Compound	Symmetry	Functional	Vibrational Helmholtz free energy at 50 K [meV/atom]	Vibrational Helmholtz free energy at 100 K [meV/atom]	Vibrational Helmholtz free energy at 200 K [meV/atom]	Vibrational Helmholtz free energy at 298 K [meV/atom]	Vibrational Helmholtz free energy at 600 K [meV/atom]	Vibrational Helmholtz free energy at 1000 K [meV/atom]
AuF$_{2}$	Immm	r2SCAN+rVV10	39	34	16	-12	-140	-368